DFT results

r2SCAN gives Cu substituting for Mo at the coincidence interface of tetragonal MoSi2(110) with Ti-terminated TiN(111) (one solute atom per 0.71 nm², matched at 4:9 surface cells, rotated by 0.1°, TiN strained by 0.9% and 0.6%) (remark: not checked against measurements; an idealized interface, with no sites tried inside the TiN) an E_seg,min (from a substitutional site in bulk MoSi2, negative if bound) of -2.33 eV.